a-InGaZnO₄ (cooling rate 3 K/ps), Ga atom (bonded to 4 O; 2.54 Å from the defect) at interstitial H (charge -1; as a hydroxyl; nearest metals Zn at 2.4 Å, Ga at 2.5 Å, In at 2.6 Å, In at 2.7 Å and Zn at 3.0 Å); r2SCAN meta-GGA (remark: such values missed their lab check; a learned potential made the glass; it may ionize in a larger cell; metals trap two of the electrons, and in HSE06 such forms are almost never as stable as charge +1; includes a lasting rearrangement of the glass); NQCC C_Q for Ga-71: 19.9 MHz; quadrupole asymmetry parameter η: 0.64